Formula; Space group; Case; Functional; Result; measured
Er5Pt3 (112); #140; -; r2SCAN; E_vac − E_F 3.28 eV; -
InGa(BO3)2; #148; -; r2SCAN+rVV10; "m_h* along the heaviest direction 5.93 m_0; splitting between the top two valence bands at the VBM 0.40 eV; minimum interband spacing to the next-higher band over near-edge electron states 2.86 eV; minimum VB1–VB2 splitting over states near the VBM 0.05 eV"; -
Cs2LiScBr6; #186; -; HSE06; calculated bandgap energy 4.43 eV; -
CuScO2 grown at 1100 °C (anion share 0.8, Cu share 1) with Mg at a doping level of 10^19.97 cm⁻³; -; -; VASP (PBEsol with hybrid band edges); "common logarithm of the number of holes per cubic centimeter 16.89; base-10 logarithm of the compensating charge per cubic centimeter 19.99; log10 concentration at the solubility limit (at./cm³) 20.81; μ − μ_sat -0.398 eV"; -
WC/HfO2 (2.8 nm)/SiO2 (0.4 nm) with 1 N in the oxygen plane and 2 Pt in the contact plane; -; -; PBEsol interface line-up with HSE06 oxide band edges; effective work function 4.71 eV; -
CaPbTeO6; #149; -; HSE06; calculated bandgap energy 3.41 eV; -
CdZn25OS25; R3; -; r2SCAN; calculated bandgap energy 2.30 eV; -
Y2PoO2; C2/c; -; HSE06; average volume per atom 19.9 Å³/atom; -
GaAs:Zn (N_Zn = 10^17 cm⁻³, T_growth = 800 °C, anion share = 0); -; -; HSE (33% exact exchange) with PBEsol spin-orbit shift; acceptor energy level 0.0236 eV; -
beryllium telluride; #186; -; r2SCAN+rVV10; "theoretical density 5.07 g cm⁻³; energy above the convex hull of competing phases -459 meV per atom; cohesive energy per atom 3.65 eV per atom"; BeTe (F-43m): density 5.09 g/cm³, cohesive energy 3.43 eV per atom (heats of formation)
CaPt2Ge2; #139; nonmagnetic calculation; r2SCAN+rVV10; average volume per atom 18.7 Å³/atom; -
MoSe2: monolayer MoSe2 with 3 O and 1 H added, and 1 Se removed, structure 31750a; -; -; r2SCAN; E_rel (start = 0) -0.41 eV; -